Relaxed structures from a DFT study of an O vacancy near the interface of Al2SiO5 on GaN(0001)

They can include metastable forms and reference structures, such as a clean host or a free molecule. Learned potentials proposed many of the starting structures, and made any amorphous part.

A reaction's end (Al30Ga75H5N75O75Si15, charge +1), relaxed in r2SCAN:
275
Lattice="11.4785 0 0 -0.4415 11.47 0 0.5053 -0.5656 23.5528" pbc="T T T"
N 3.589 0.915 0.032
N 7.237 8.59 0.04
N 0.997 10.128 0.042
N 0.469 1.656 0.065
N 2.696 3.956 0.086
N 8.074 5.544 0.085
N 10.285 7.839 0.063
N 9.383 10.862 0.079
Ga 8.46 0.715 0.501
Ga 5.387 1.482 0.497
Ga 7.573 3.726 0.559
Ga 4.506 4.507 0.587
Ga 1.418 5.288 0.634
Ga 9.876 5.997 0.615
Ga 6.696 6.815 0.633
Ga 3.637 7.52 0.551
Ga 5.854 9.822 0.568
Ga 2.817 10.549 0.601
Ga 2.245 2.185 0.693
Ga 10.688 2.998 0.653
Ga 0.589 8.322 0.66
Ga 8.936 9.072 0.722
Ga -0.331 11.371 0.722
N 8.472 0.682 2.483
N 5.399 1.439 2.478
N 7.599 3.735 2.522
N 3.618 7.555 2.541
N 5.849 9.874 2.531
N 2.294 2.187 2.617
N 10.691 2.975 2.598
N 4.51 4.493 2.556
N 1.428 5.29 2.585
N 9.827 6.034 2.573
N 6.723 6.804 2.588
N 0.563 8.328 2.593
N 8.947 9.093 2.639
N 2.759 10.612 2.56
N -0.344 11.372 2.638
Ga 6.717 0.181 3.17
Ga 3.647 0.92 3.196
Ga 8.912 2.461 3.176
Ga 5.834 3.222 3.163
Ga 2.75 3.992 3.197
Ga 11.143 4.763 3.218
Ga 8.048 5.521 3.183
Ga 4.947 6.282 3.177
Ga 1.884 7.057 3.236
Ga 10.275 7.811 3.233
Ga 7.158 8.588 3.208
Ga 4.082 9.335 3.179
Ga 1.005 10.11 3.239
Ga 9.351 10.892 3.226
Ga 0.529 1.695 3.251
N 6.722 0.18 5.135
N 8.925 2.46 5.135
N 5.835 3.228 5.125
N 8.05 5.523 5.143
N 4.947 6.289 5.137
N 4.073 9.351 5.145
N 3.633 0.931 5.157
N 0.539 1.693 5.198
N 2.743 3.988 5.157
N 11.144 4.758 5.167
N 1.869 7.061 5.184
N 10.269 7.828 5.183
N 7.158 8.592 5.161
N 0.989 10.12 5.189
N 9.366 10.888 5.174
Ga 11.574 -0.091 5.829
Ga 8.484 0.687 5.793
Ga 5.394 1.453 5.775
Ga 2.312 2.207 5.808
Ga 10.688 2.975 5.786
Ga 7.6 3.735 5.763
Ga 4.511 4.506 5.767
Ga 1.433 5.271 5.795
Ga 9.818 6.036 5.777
Ga 6.711 6.798 5.763
Ga 3.643 7.569 5.793
Ga 0.557 8.342 5.826
Ga 8.925 9.098 5.794
Ga 5.83 9.865 5.789
Ga 2.757 10.62 5.816
N 8.497 0.686 7.748
N 5.383 1.463 7.727
N 10.697 2.977 7.742
N 7.603 3.734 7.722
N 4.502 4.511 7.724
N 1.435 5.28 7.749
N 9.829 6.042 7.726
N 6.705 6.798 7.718
N 3.642 7.571 7.745
N 5.825 9.87 7.749
N 11.565 -0.093 7.801
N 2.303 2.206 7.781
N 0.569 8.363 7.786
N 8.927 9.094 7.753
N 2.747 10.624 7.786
Ga 6.715 0.198 8.343
Ga 11.149 4.76 8.349
Ga 8.048 5.535 8.306
Ga 3.641 0.931 8.406
Ga 0.524 1.699 8.395
Ga 8.936 2.473 8.37
Ga 5.825 3.248 8.353
Ga 2.752 4.004 8.383
Ga 4.943 6.285 8.378
Ga 1.888 7.063 8.386
Ga 10.274 7.829 8.357
Ga 7.151 8.578 8.358
Ga 4.065 9.339 8.422
Ga 9.348 10.866 8.424
Ga 0.992 10.146 8.466
N 8.068 5.551 10.243
N 6.71 0.229 10.273
N 8.948 2.489 10.337
N 5.818 3.268 10.305
N 11.16 4.759 10.309
N 4.932 6.268 10.339
N 1.894 7.064 10.336
N 10.311 7.823 10.303
N 7.136 8.561 10.308
N 3.639 0.933 10.38
N 0.505 1.698 10.37
N 2.739 4.01 10.361
N 4.058 9.321 10.386
N 9.309 10.849 10.414
N 0.982 10.184 10.494
Ga 7.598 3.79 10.85
Ga 9.828 6.05 10.835
Ga 5.405 1.472 10.938
Ga 2.288 2.212 10.896
Ga 1.426 5.298 10.933
Ga 6.705 6.771 10.884
Ga 0.582 8.344 10.925
Ga 5.842 9.887 10.885
Ga 8.442 0.711 10.954
Ga 10.695 3.008 10.973
Ga 4.505 4.515 11.01
Ga 8.903 9.012 11.006
Ga 11.483 -0.058 11.05
Ga 3.655 7.539 11.076
Ga 2.814 10.623 11.12
H 8.984 8.595 12.478
O 5.947 10.309 12.609
O 7.594 3.814 12.706
O 9.773 5.723 12.693
O 6.725 6.301 12.682
O 8.346 1.05 12.829
O 5.466 1.833 12.805
O 2.245 2.131 12.774
O 0.99 8.256 12.778
O 11.086 0.375 12.911
O 11.102 3.183 12.887
O 4.2 4.208 12.893
O 1.161 5.503 12.855
O 3.581 7.129 12.886
O 3.265 10.623 12.91
Al 7.134 2.24 13.407
Al 0.603 1.793 13.52
Al 11.106 4.862 13.475
Al 8.181 5.431 13.488
Al 3.897 2.33 13.593
Al 2.04 6.869 13.609
Al 9.493 0.137 13.879
O 8.097 10.046 13.995
Si 6.408 10.033 14.086
Al 6.201 6.979 14.245
Si 0.529 8.912 14.218
Si 4.47 4.907 14.39
O 10.457 8.893 14.447
Si 2.849 10.924 14.417
O 1.303 10.307 14.457
O 8.004 6.999 14.597
O 5.864 8.604 14.613
O 3.483 1.036 14.745
Al 8.787 8.586 14.826
O 8.791 4.504 14.858
H 2.246 4.723 14.883
O 2.873 5.458 15.034
O 7.179 2.398 15.08
O 4.202 3.369 15.118
O 1.169 7.613 15.074
O 6.47 -0.316 15.151
O 0.792 1.763 15.197
O 11.22 5.282 15.252
O 9.738 0.707 15.457
O 3.53 10.346 15.845
Si 9.788 4.778 16.026
Al 0.128 6.79 16.438
O 8.597 9.179 16.403
Al 1.078 0.885 16.599
Al 3.751 2.328 16.635
Si 6.727 2.433 16.571
Al 5.642 -0.399 16.658
O 5.375 1.491 16.813
O 10.094 3.395 16.855
O 9.711 6.14 16.945
O 0.777 10.636 16.907
Al 9.505 1.307 17.007
O 1.673 3.619 16.967
O 6.568 3.894 17.188
Al 2.77 5.001 17.22
O 2.709 1.038 17.314
O 1.488 6.245 17.439
O 11.166 8.204 17.362
Al 2.661 10.693 17.419
O 7.812 1.616 17.538
Al 11.66 3.267 17.738
O 3.896 6.528 17.689
O 6.713 6.755 17.699
O 6.538 10.121 17.749
O 3.988 3.777 17.78
Si 8.149 9.677 17.817
O 11.292 1.407 17.891
Si 0.402 9.456 17.976
O 9.384 -0.306 18.206
Al 8.434 6.727 18.22
O 2.04 9.095 18.196
O 4.228 10.816 18.218
Si 5.338 6.859 18.515
Al 2.464 7.385 18.462
Al 5.555 4.031 18.605
O 8.437 8.431 18.821
O 11.3 4.122 19.203
O 4.934 8.28 19.197
Al 5.446 10.036 19.214
O 11.245 10.197 19.225
Al 10.741 0.143 19.272
O 8.805 5.302 19.261
Al 7.553 1.706 19.408
O 9.165 2.54 19.472
O 5.384 5.55 19.537
O 6.206 2.781 19.63
Si 9.737 4.093 19.692
O 7.114 0.049 19.962
O 2.089 6.951 20.039
O 10.676 0.894 20.916
O 5.367 9.981 21.065
O 1.749 -0.377 21.301
O 1.41 2.558 21.307
O 10.1 3.824 21.317
O 2.335 4.712 21.294
O 9.399 7.274 21.294
O 6.354 7.477 21.322
O 8.055 9.826 21.343
O 7.661 1.952 21.352
O 4.611 2.6 21.412
O 0.237 8.641 21.449
O 2.932 9.038 21.36
Si 6.241 2.915 21.533
O 6.697 4.458 21.492
Al 5.668 5.857 21.52
O 0.315 6.026 21.474
Si 2.413 6.341 21.495
O 4.053 6.668 21.5
Si 6.768 10.771 21.477
Al 9.432 2.138 21.556
Al 0.46 4.224 21.569
Al 4.601 8.423 21.573
Al 7.936 8.109 21.693
Al 0.831 0.981 21.766
Al 3.049 3.191 21.793
Si 1.523 9.587 21.82
Si 10.882 7.308 21.861
H 4.041 0.35 22.564
H 8.542 4.991 22.617
H 9.891 10.219 22.612
N 7.18 -0.359 23.248
N 9.466 1.925 23.443
N 6.315 2.681 23.424
N 2.319 6.513 23.373
N 11.694 4.163 23.513
N 5.477 5.706 23.532
N 4.631 8.727 23.508

A reaction's end (Al30Ga75H5N75O75Si15, charge +1), relaxed in r2SCAN:
275
Lattice="11.4785 0 0 -0.4415 11.47 0 0.5053 -0.5656 23.5528" pbc="T T T"
N 3.589 0.925 0.031
N 7.241 8.605 0.047
N 0.999 10.136 0.04
N 0.468 1.664 0.062
N 2.697 3.963 0.086
N 8.075 5.554 0.081
N 10.285 7.846 0.064
N 9.384 10.871 0.081
Ga 8.461 0.725 0.498
Ga 5.386 1.495 0.494
Ga 3.639 7.533 0.541
Ga 10.687 3.005 0.648
Ga 7.573 3.735 0.552
Ga 4.507 4.519 0.583
Ga 1.418 5.296 0.627
Ga 9.878 6.005 0.612
Ga 6.697 6.827 0.628
Ga 5.853 9.834 0.565
Ga 2.819 10.557 0.593
Ga 2.244 2.193 0.689
Ga 0.59 8.331 0.654
Ga 8.94 9.081 0.725
Ga -0.329 11.379 0.718
N 8.472 0.69 2.483
N 5.398 1.447 2.479
N 7.599 3.742 2.522
N 3.618 7.562 2.538
N 5.849 9.882 2.533
N 2.293 2.193 2.616
N 10.689 2.981 2.597
N 4.511 4.5 2.557
N 1.427 5.296 2.583
N 9.827 6.04 2.573
N 6.724 6.811 2.588
N 0.563 8.334 2.59
N 8.948 9.1 2.644
N 2.758 10.619 2.557
N -0.345 11.379 2.638
Ga 6.717 0.189 3.167
Ga 3.646 0.926 3.193
Ga 0.528 1.701 3.248
Ga 8.911 2.468 3.175
Ga 5.834 3.229 3.162
Ga 2.75 3.998 3.192
Ga 11.143 4.768 3.214
Ga 8.048 5.527 3.182
Ga 4.947 6.289 3.172
Ga 1.884 7.063 3.231
Ga 10.276 7.816 3.231
Ga 7.157 8.595 3.206
Ga 4.081 9.342 3.174
Ga 1.004 10.116 3.235
Ga 9.351 10.9 3.224
N 6.721 0.185 5.135
N 8.924 2.464 5.14
N 5.835 3.232 5.129
N 8.05 5.527 5.149
N 4.947 6.293 5.139
N 4.071 9.355 5.143
N 3.632 0.934 5.157
N 0.536 1.697 5.199
N 2.741 3.991 5.156
N 11.142 4.761 5.167
N 1.868 7.065 5.181
N 10.269 7.83 5.184
N 7.157 8.596 5.167
N 0.987 10.124 5.188
N 9.364 10.894 5.176
Ga 11.573 -0.087 5.829
Ga 8.482 0.691 5.797
Ga 5.392 1.456 5.775
Ga 2.309 2.21 5.803
Ga 10.688 2.979 5.788
Ga 7.599 3.739 5.765
Ga 4.509 4.51 5.763
Ga 1.431 5.275 5.791
Ga 9.819 6.039 5.779
Ga 6.71 6.801 5.763
Ga 3.641 7.573 5.788
Ga 0.557 8.345 5.826
Ga 8.928 9.102 5.79
Ga 5.826 9.872 5.783
Ga 2.754 10.623 5.814
N 5.381 1.463 7.73
N 10.696 2.98 7.747
N 7.603 3.738 7.732
N 4.498 4.511 7.727
N 1.432 5.281 7.746
N 9.829 6.042 7.735
N 6.704 6.798 7.731
N 3.639 7.572 7.741
N 5.818 9.876 7.746
N 11.562 -0.092 7.802
N 8.493 0.688 7.758
N 2.3 2.205 7.779
N 0.566 8.362 7.786
N 8.932 9.096 7.753
N 2.743 10.622 7.784
Ga 5.822 3.247 8.35
Ga 8.055 5.535 8.307
Ga 7.152 8.595 8.334
Ga 6.71 0.199 8.352
Ga 3.635 0.928 8.404
Ga 0.522 1.698 8.396
Ga 8.938 2.474 8.374
Ga 2.742 4.003 8.376
Ga 11.152 4.761 8.359
Ga 4.931 6.285 8.372
Ga 1.887 7.063 8.388
Ga 10.276 7.83 8.366
Ga 4.059 9.336 8.422
Ga 9.349 10.867 8.428
Ga 0.988 10.143 8.47
N 6.702 0.225 10.29
N 8.948 2.492 10.348
N 5.816 3.265 10.305
N 11.165 4.76 10.321
N 8.068 5.558 10.271
N 1.9 7.06 10.328
N 10.31 7.82 10.315
N 7.138 8.584 10.289
N 3.63 0.927 10.377
N 0.5 1.694 10.371
N 2.724 4.005 10.357
N 4.931 6.264 10.352
N 4.052 9.311 10.382
N 9.303 10.847 10.423
N 0.975 10.179 10.492
Ga 7.598 3.781 10.847
Ga 6.705 6.809 10.77
Ga 5.388 1.468 10.939
Ga 2.282 2.205 10.899
Ga 9.843 6.049 10.861
Ga 5.824 9.887 10.892
Ga 8.438 0.71 10.961
Ga 10.703 3.008 10.985
Ga 4.471 4.492 10.984
Ga 1.433 5.312 10.96
Ga 0.59 8.333 10.95
Ga 8.906 9.012 11.01
Ga 11.483 -0.063 11.058
Ga 3.633 7.543 11.115
Ga 2.803 10.612 11.121
H 8.913 8.539 12.473
H 5.958 5.547 12.623
O 5.951 10.183 12.635
O 7.552 3.842 12.719
O 9.798 5.671 12.72
O 6.613 6.262 12.723
O 8.322 1.059 12.832
O 5.442 1.832 12.801
O 2.25 2.157 12.771
O 0.994 8.209 12.759
O 11.075 0.38 12.909
O 11.108 3.17 12.893
O 4.303 4.286 12.912
O 1.219 5.477 12.87
O 3.605 7.125 12.907
O 3.275 10.586 12.897
Al 7.1 2.238 13.414
Al 0.615 1.785 13.527
Al 11.182 4.843 13.491
Al 3.884 2.311 13.63
Al 8.245 5.372 13.551
Al 2.186 6.686 13.804
Al 9.484 0.159 13.887
O 8.116 10.052 14.004
Si 6.425 10.007 14.122
Si 0.551 8.838 14.186
O 10.475 8.823 14.441
O 1.306 10.243 14.445
Si 2.837 10.881 14.404
Si 4.425 4.911 14.481
Al 6.202 6.923 14.504
O 8.026 6.968 14.525
O 3.44 0.99 14.714
O 5.939 8.584 14.726
Al 8.807 8.578 14.808
O 8.747 4.454 14.932
O 6.456 -0.308 15.136
O 7.126 2.395 15.078
O 4.182 3.345 15.126
O 3.021 5.572 15.115
O 1.171 7.564 15.085
O 0.761 1.706 15.199
O 11.201 5.255 15.259
O 9.693 0.732 15.464
O 3.532 10.325 15.838
Si 9.793 4.75 16.053
Al 0.112 6.776 16.435
O 8.589 9.128 16.398
Al 5.619 -0.371 16.647
Al 1.076 0.844 16.602
Si 6.688 2.441 16.575
Al 3.657 2.393 16.706
O 5.324 1.519 16.823
O 10.128 3.373 16.874
O 1.755 3.526 16.938
O 9.699 6.132 16.936
O 0.774 10.597 16.897
Al 9.5 1.337 17.019
Al 2.778 5.04 16.963
O 6.584 3.91 17.184
O 2.7 1.004 17.328
O 1.471 6.192 17.414
O 11.161 8.171 17.391
Al 2.662 10.659 17.414
O 7.787 1.62 17.53
O 6.706 6.778 17.637
Al 0.247 3.245 17.729
O 4 3.878 17.74
O 3.904 6.613 17.672
O 6.543 10.144 17.729
Si 8.144 9.677 17.801
O 11.307 1.39 17.896
Si 0.403 9.431 17.983
O 9.39 -0.312 18.188
Al 8.427 6.734 18.208
O 2.038 9.062 18.196
O 4.228 10.813 18.212
Al 2.429 7.331 18.445
Si 5.338 6.905 18.489
Al 5.554 4.079 18.586
O 8.418 8.435 18.818
O 11.321 4.111 19.181
O 8.819 5.304 19.243
O 5.005 8.311 19.233
Al 5.466 10.068 19.209
O 11.246 10.186 19.225
Al 10.743 0.133 19.262
Al 7.538 1.729 19.393
O 9.165 2.541 19.45
O 5.419 5.6 19.519
O 6.196 2.815 19.62
Si 9.755 4.09 19.665
O 7.117 0.066 19.953
O 2.074 6.956 20.043
O 10.674 0.894 20.907
O 5.36 10.019 21.073
O 1.748 -0.372 21.3
O 7.656 1.971 21.339
O 1.412 2.565 21.305
O 10.107 3.82 21.295
O 2.333 4.722 21.303
O 9.393 7.292 21.295
O 6.357 7.5 21.346
O 8.054 9.849 21.344
O 4.61 2.605 21.41
O 2.934 9.042 21.358
Al 9.431 2.142 21.541
Si 6.236 2.932 21.521
O 6.693 4.475 21.49
Al 5.675 5.878 21.505
O 0.292 6.024 21.469
Si 2.423 6.35 21.49
O 4.058 6.679 21.489
Al 4.612 8.44 21.547
O 0.238 8.645 21.452
Si 6.766 10.795 21.477
Al 0.46 4.231 21.564
Al 7.938 8.132 21.698
Al 0.829 0.987 21.759
Al 3.049 3.199 21.791
Si 1.524 9.591 21.816
Si 10.878 7.313 21.858
H 4.042 0.359 22.563
H 8.545 5.002 22.614
H 9.893 10.227 22.614
N 7.182 -0.343 23.251
N 9.465 1.934 23.434
N 6.315 2.694 23.42
N 2.321 6.522 23.368
N 11.693 4.169 23.511
N 5.477 5.717 23.53
N 4.633 8.739 23.501

A reaction's end (Al30Ga75H5N75O75Si15, charge +1), relaxed in r2SCAN:
275
Lattice="11.4785 0 0 -0.4415 11.47 0 0.5053 -0.5656 23.5528" pbc="T T T"
N 3.595 0.924 0.031
N 7.247 8.608 0.044
N 1.002 10.134 0.042
N 0.478 1.663 0.063
N 2.708 3.962 0.09
N 8.086 5.554 0.075
N 10.29 7.846 0.061
N 9.39 10.873 0.076
Ga 8.466 0.725 0.495
Ga 5.393 1.496 0.492
Ga 3.644 7.534 0.544
Ga 7.582 3.737 0.553
Ga 4.519 4.518 0.582
Ga 1.431 5.298 0.634
Ga 9.884 6.008 0.616
Ga 6.705 6.828 0.626
Ga 5.856 9.834 0.565
Ga 2.823 10.556 0.598
Ga 2.253 2.192 0.693
Ga 10.7 3.002 0.657
Ga 0.593 8.33 0.658
Ga 8.946 9.082 0.723
Ga -0.322 11.379 0.72
N 8.479 0.688 2.48
N 5.405 1.447 2.476
N 7.607 3.742 2.519
N 3.624 7.562 2.541
N 5.855 9.881 2.532
N 2.301 2.192 2.619
N 10.7 2.979 2.601
N 4.519 4.499 2.555
N 1.436 5.295 2.587
N 9.835 6.04 2.574
N 6.732 6.811 2.585
N 0.57 8.333 2.594
N 8.956 9.1 2.641
N 2.764 10.617 2.56
N -0.337 11.378 2.639
Ga 6.723 0.189 3.166
Ga 3.654 0.925 3.195
Ga 8.919 2.467 3.173
Ga 5.842 3.228 3.161
Ga 2.759 3.997 3.195
Ga 11.152 4.768 3.218
Ga 8.055 5.527 3.182
Ga 4.955 6.289 3.172
Ga 1.892 7.062 3.236
Ga 10.283 7.817 3.234
Ga 7.166 8.595 3.205
Ga 4.087 9.341 3.179
Ga 1.011 10.114 3.24
Ga 9.359 10.898 3.226
Ga 0.538 1.698 3.254
N 6.728 0.184 5.133
N 8.932 2.463 5.133
N 5.842 3.23 5.124
N 8.057 5.527 5.144
N 4.955 6.293 5.137
N 4.078 9.352 5.15
N 3.638 0.93 5.159
N 0.547 1.693 5.203
N 2.75 3.989 5.16
N 11.152 4.76 5.168
N 1.876 7.063 5.188
N 10.277 7.831 5.186
N 7.166 8.597 5.162
N 0.995 10.121 5.194
N 9.373 10.89 5.176
Ga 11.58 -0.091 5.836
Ga 8.491 0.69 5.791
Ga 5.398 1.454 5.774
Ga 2.32 2.207 5.811
Ga 10.695 2.976 5.785
Ga 7.607 3.737 5.759
Ga 4.519 4.51 5.764
Ga 1.44 5.271 5.796
Ga 9.827 6.039 5.778
Ga 6.718 6.803 5.762
Ga 3.65 7.568 5.795
Ga 0.563 8.342 5.832
Ga 8.934 9.101 5.798
Ga 5.838 9.87 5.784
Ga 2.762 10.62 5.822
N 8.503 0.686 7.746
N 5.381 1.461 7.728
N 10.704 2.974 7.741
N 7.61 3.735 7.717
N 4.511 4.512 7.723
N 9.839 6.044 7.729
N 6.713 6.802 7.721
N 5.831 9.873 7.745
N 11.572 -0.098 7.811
N 2.312 2.202 7.788
N 1.441 5.276 7.753
N 3.648 7.563 7.754
N 0.574 8.357 7.796
N 8.937 9.095 7.761
N 2.75 10.615 7.798
Ga 6.72 0.203 8.34
Ga 5.832 3.245 8.345
Ga 8.059 5.535 8.299
Ga 3.644 0.921 8.419
Ga 0.531 1.696 8.397
Ga 8.941 2.473 8.366
Ga 2.761 4.002 8.384
Ga 11.154 4.756 8.351
Ga 4.957 6.279 8.379
Ga 1.89 7.057 8.389
Ga 10.279 7.828 8.374
Ga 7.157 8.587 8.358
Ga 4.079 9.333 8.416
Ga 9.351 10.869 8.434
Ga 0.994 10.136 8.482
N 8.079 5.554 10.233
N 6.708 0.238 10.265
N 8.949 2.491 10.331
N 5.827 3.262 10.291
N 11.164 4.749 10.309
N 10.317 7.819 10.327
N 7.138 8.579 10.306
N 3.634 0.907 10.408
N 0.511 1.692 10.37
N 2.754 4.006 10.36
N 4.952 6.255 10.359
N 1.899 7.049 10.353
N 4.077 9.293 10.386
N 9.303 10.858 10.427
N 0.98 10.162 10.517
Ga 7.605 3.796 10.839
Ga 9.836 6.04 10.848
Ga 5.399 1.473 10.944
Ga 2.292 2.211 10.9
Ga 1.426 5.276 10.95
Ga 6.735 6.786 10.875
Ga 5.851 9.902 10.902
Ga 8.431 0.725 10.969
Ga 10.694 2.997 10.972
Ga 4.521 4.487 11.019
Ga 3.654 7.511 11.019
Ga 0.587 8.324 10.97
Ga 8.904 9.02 11.019
Ga 11.483 -0.06 11.059
Ga 2.819 10.582 11.133
H 8.927 8.597 12.489
O 5.942 10.449 12.603
O 7.575 3.864 12.691
O 9.781 5.701 12.705
O 6.823 6.419 12.684
O 8.323 1.129 12.842
O 5.413 1.927 12.782
O 2.222 2.254 12.77
O 1.12 5.459 12.846
O 1.003 8.172 12.826
O 11.083 0.401 12.904
O 11.052 3.148 12.889
O 4.258 4.366 12.94
O 3.502 6.918 12.921
O 3.269 10.271 12.895
Al 7.081 2.308 13.402
Al 0.617 1.806 13.518
Al 11.096 4.81 13.481
Al 8.191 5.454 13.487
Al 3.852 2.376 13.639
Al 1.908 6.739 13.788
Al 9.496 0.222 13.881
Si 4.285 5.732 13.922
O 8.093 10.15 13.986
Si 6.415 10.164 14.081
Si 0.486 8.906 14.213
Al 6.333 7.102 14.283
Si 2.857 10.804 14.348
O 10.417 9.019 14.36
O 1.283 10.283 14.431
O 3.465 0.899 14.512
O 8.091 7.062 14.633
O 5.927 8.716 14.587
Al 8.786 8.692 14.823
O 8.687 4.505 14.889
O 2.983 5.694 15.009
O 6.932 2.477 15.068
O 0.997 7.604 15.138
O 6.441 -0.224 15.172
O 0.771 1.701 15.192
O 11.175 5.215 15.25
O 4.009 3.214 15.271
H 4.876 3.633 15.387
O 9.686 0.782 15.469
O 3.513 10.291 15.82
Si 9.743 4.74 16.013
O 8.638 9.273 16.407
Al 0.998 0.735 16.544
Al 11.524 6.733 16.509
Si 6.61 2.423 16.599
Al 5.576 -0.36 16.661
O 10.096 3.344 16.808
O 5.251 1.51 16.906
Al 3.513 2.398 16.89
O 1.808 3.494 16.901
Al 2.832 5.058 16.853
O 9.697 6.102 16.939
O 0.698 10.492 16.861
Al 9.478 1.397 17.024
O 6.489 3.911 17.169
O 2.618 0.915 17.296
O 1.492 6.158 17.363
Al 2.625 10.589 17.384
O 7.748 1.632 17.508
O 11.117 8.089 17.534
Al 0.256 3.222 17.629
O 3.921 6.611 17.637
O 6.722 6.772 17.681
O 6.519 10.154 17.746
O 3.958 3.896 17.826
Si 8.132 9.722 17.823
O 11.302 1.379 17.855
Si 0.365 9.39 18.026
O 9.348 -0.261 18.239
Al 8.434 6.738 18.228
O 2.008 9.025 18.196
O 4.177 10.774 18.207
Al 2.428 7.289 18.424
Si 5.338 6.904 18.492
Al 5.533 4.09 18.621
O 8.417 8.453 18.803
O 11.322 4.107 19.063
O 8.835 5.294 19.244
O 4.983 8.303 19.24
Al 5.429 10.059 19.21
O 11.241 10.219 19.235
Al 10.737 0.168 19.258
Al 7.553 1.732 19.391
O 9.188 2.527 19.376
O 5.401 5.61 19.54
O 6.221 2.831 19.626
Si 9.787 4.072 19.612
O 7.082 0.091 19.968
O 2.085 6.928 20.027
O 10.691 0.907 20.91
O 5.347 10.016 21.072
O 10.161 3.796 21.241
O 1.765 -0.375 21.305
O 7.699 2.005 21.324
O 1.432 2.564 21.308
O 2.337 4.723 21.323
O 9.394 7.299 21.29
O 6.358 7.506 21.347
O 8.043 9.854 21.33
O 4.63 2.627 21.404
O 0.24 8.643 21.446
O 2.928 9.018 21.36
Si 6.261 2.947 21.516
O 6.71 4.491 21.494
Al 5.678 5.883 21.508
O 0.292 6.021 21.465
Si 2.429 6.353 21.489
O 4.061 6.679 21.502
Al 4.612 8.435 21.548
Si 6.754 10.795 21.472
Al 9.462 2.144 21.558
Al 0.481 4.231 21.594
Al 7.938 8.139 21.697
Al 0.847 0.987 21.759
Al 3.066 3.203 21.796
Si 1.527 9.586 21.819
Si 10.879 7.312 21.855
H 4.045 0.355 22.563
H 8.549 5.005 22.608
H 9.903 10.228 22.61
N 7.185 -0.34 23.245
N 9.479 1.937 23.441
N 6.33 2.694 23.412
N 2.323 6.523 23.372
N 11.7 4.169 23.521
N 5.484 5.719 23.532
N 4.636 8.739 23.502
